Calculated properties

SrMg2Pt (space group Cmcm) by DFT-r2SCAN -> elastic stiffness constant C11 76.4 GPa, elastic stiffness constant C12 29.5 GPa, elastic stiffness constant C13 40.8 GPa, elastic stiffness constant C22 57.7 GPa, elastic stiffness constant C23 25.3 GPa, elastic stiffness constant C33 76.7 GPa
WNiPt6 (space group I4/mmm) by DFT-r2SCAN -> elastic stiffness constant C11 358 GPa, elastic stiffness constant C12 237 GPa, elastic stiffness constant C13 222 GPa, elastic stiffness constant C33 365 GPa, elastic stiffness constant C44 81.1 GPa, elastic stiffness constant C66 144 GPa
C6H7O2P (space group Pna21) by r²SCAN+rVV10 -> elastic stiffness constant C11 15.0 GPa, elastic stiffness constant C12 11.7 GPa, elastic stiffness constant C13 9.3 GPa, elastic stiffness constant C22 16.7 GPa, elastic stiffness constant C23 2.8 GPa, elastic stiffness constant C33 30.9 GPa
MoSn2 (space group P6222) by DFT-r2SCAN -> elastic stiffness constant C11 228 GPa, elastic stiffness constant C12 67.6 GPa, elastic stiffness constant C13 76.9 GPa, elastic stiffness constant C33 237 GPa, elastic stiffness constant C44 71.6 GPa
Mg2Ir2Ga (space group P4/mbm) by DFT-r2SCAN -> elastic stiffness constant C11 245 GPa, elastic stiffness constant C12 178 GPa, elastic stiffness constant C13 55.3 GPa, elastic stiffness constant C33 186 GPa, elastic stiffness constant C44 46.8 GPa, elastic stiffness constant C66 89.7 GPa
SrY2S4 (space group Pnma) by DFT-r2SCAN -> elastic stiffness constant C44 41.2 GPa, elastic stiffness constant C55 26.5 GPa, elastic stiffness constant C66 31.2 GPa
Y2CoSi (space group Amm2) by DFT-r2SCAN -> elastic stiffness constant C11 113 GPa, elastic stiffness constant C12 65.6 GPa, elastic stiffness constant C13 43.5 GPa, elastic stiffness constant C22 112 GPa, elastic stiffness constant C23 51.3 GPa, elastic stiffness constant C33 110 GPa
Ca3La4 (space group I4/mmm) by DFT-r2SCAN -> elastic stiffness constant C11 41.9 GPa, elastic stiffness constant C12 3.4 GPa, elastic stiffness constant C13 16.2 GPa, elastic stiffness constant C33 27.4 GPa, elastic stiffness constant C44 18.6 GPa, elastic stiffness constant C66 6.4 GPa